First-principles data

Crystal & Space group & System & Method & Remark & Result \\
\hline
MoSeTe & - & 2D sheet & MACE-MPA-0 (machine-learned potential) & without LO-TO splitting & highest zone-center phonon frequency 304 cm⁻¹ \\
In4Ag6AuNi & Cm & under biaxial strain of -2% in the (010) plane & DFT-LDA & - & density of states within about 0.4 eV of the Fermi level 0.358 states/eV per atom \\